hybrid DFT (HSE06) gives a (10-10)-oriented surface of Sr6RhGa2 in #189 (22.9 Å film) a N(E) within ~0.2 eV of EF of 0.572 states/eV per atom.